First-principles data

BPSG with an atomic ratio B:P:Si = 3:2:14 (modeled as Si28B6P4O75), reaction P=O + NH3 → P(NH2)-OH of one molecule with one P=O bond, at one 1.46 Å bond picked for a low product, with the attacked P bonded to 4 O, and the double bond's O to 1 P, before the molecule comes | r²SCAN+rVV10 (remark: the glass is a bond-switching model) | net atomic charge on the attacked P (Bader): 3.76 e | net Bader charge on the double-bond oxygen: -1.47 e